DFT results

compound & space group & case & method & density of states within about 0.4 eV of the Fermi energy [states/eV per atom] & spin polarization ratio near the Fermi energy [%] & largest local spin magnetic moment μ_spin [μ_B] \\
\hline
Fe7NiB4 & Amm2, No. 38 & at 10 GPa & PBEsol & 0.817 & -13.48 & 1.911 \\